the wet-etch step in which aqueous F⁻ breaks the Mo-N bond of MoO$_{2}$(OH)-NHMoO$_{2}$OH (a surface cluster model of surface-oxidized molybdenum nitride) (3 additional explicit water molecules, 1 M etchant, pathway in which the metal first binds the incoming group) was studied in ωB97M-V/SMD//B3LYP-D4 (remark: this method missed its lab check; the change with temperature is unreliable; the metal has fewer neighbors than in many solids, so may react far more easily than its film; the metal may hold too few waters; ωB97M-V's barriers on metals are below measured ones; forms with a further bridge, which can be much lower, were left out), where its ΔG‡ at 80 °C (maximum rise in G from the reactants or any prior minimum) equals 27.8 kJ/mol and its per-bond log10 TST rate (rate in s⁻¹) for 1 M etchant at T = 80 °C equals 8.8. the aqueous cleavage of the Al-O bond of Al(OH)2(H2O)-OSi(OH)3 (a cluster model of a silicate of Al) by water (helped by NH3) (1 M etchant, +3 explicit H2O, hydrolytic cleavage) was studied in ωB97M-V/SMD//B3LYP-D4 (remark: this method missed its lab check; the change with temperature is unreliable; the metal has fewer neighbors than in many solids, so may react far more easily than its film; the metal may hold too few waters; ωB97M-V's barriers on metals are below measured ones; forms with a further bridge, which can be much lower, were left out), where its ΔG‡ at 80 °C (maximum rise in G from the reactants or any prior minimum) equals 70.0 kJ/mol and its per-bond log10 TST rate (rate in s⁻¹) for 1 M etchant at T = 80 °C equals 2.5. the aqueous cleavage of the Al-As bond of Al(OH)2(H2O)-AsH2 (a cluster model of AlAs) by HCl (3 further explicit waters, etchant at 1 mol/L, its parts already together, direct path with no adduct) was studied in ωB97M-V/SMD//B3LYP-D4 (remark: this method missed its lab check; the change with temperature is unreliable; the metal has fewer neighbors than in many solids, so may react far more easily than its film; the metal may hold too few waters; ωB97M-V's barriers on metals are below measured ones), where its Gibbs free energy barrier at 80 °C (largest rise from the reactants or any preceding minimum, including off-path minima) equals 51.7 kJ/mol and its base-10 logarithm of the per-bond Eyring rate in s⁻¹ at 80 °C and a pre-associated etchant concentration of 1 mol L⁻¹ equals 5.2. Within ωB97M-V/SMD//B3LYP-D4, the splitting of the silicon–hydrogen bond of SiH(SiH$_{3}$)(OH)–H (a cluster mimicking silicon) by the F⁻ anion in water (3 additional explicit water molecules, 1 M etchant, associative mechanism) (remark: this method missed its lab check; the change with temperature is unreliable) is found to have a ΔG‡ at 80 °C (maximum rise in G from the reactants or any prior minimum) of 96.3 kJ/mol and a per-bond log10 TST rate (rate in s⁻¹) for 1 M etchant at T = 80 °C of -1.4.